Computed values

| Formula | Space group | System | Theory | D(E) averaged from about 0.2 eV below to about 0.2 eV above E$_F$ [states/eV per atom] |
|---|---|---|---|---|
| (11$\bar{2}$0)-oriented YGaGe surface | P3m1 | film thickness 8.2 Å | hybrid DFT (HSE06) | 0.353 |